r2SCAN run on Hf2Pt3Au (space group P4mm) finished: mean Bader basin volume (Hf) = 12.0 Å³, mean Bader basin volume (Pt) = 20.2 Å³, mean Bader basin volume (Au) = 19.9 Å³
r2SCAN run on eta-Mn₃N₂ (space group I4/mmm) finished: mean Bader basin volume (Mn) = 10.6 Å³, mean Bader basin volume (N) = 10.6 Å³
r2SCAN+rVV10 run on C₄H₁₁NO₂ (space group P2₁/c) finished: mean Bader basin volume (C) = 7.4 Å³, mean Bader basin volume (H) = 5.3 Å³, mean Bader basin volume (O) = 15.6 Å³, mean Bader basin volume (N) = 14.0 Å³
r2SCAN run on Zr₃RhIr₂ (space group Immm) finished: mean Bader basin volume (Zr) = 13.0 Å³, mean Bader basin volume (Rh) = 20.7 Å³, mean Bader basin volume (Ir) = 24.9 Å³